Calculated properties

PET-OMAD-S (machine-learned potential) gives ScAlN2 [P4/mmm] a θD from elastic constants of 982.4 K.
DFT-PBE gives a 2D sheet of TaSn2S3Se3 a near-Fermi-level density of states (DOS, window half-width ≈ 0.4 eV) of 0.245 states/eV per atom.